First-principles data

tetragonal intermetallic TiCo4Ga5 in P4/mmm / DFT-r2SCAN (remark: metallic, and in good metals electrons carry most of the heat) / B/G 1.94 / speed of sound (longitudinal) 5.72 km/s / v_t 3.16 km/s / average sound velocity 3.53 km/s / Debye characteristic temperature 453 K / minimum lattice thermal conductivity κ_min 1.3 W/(m K)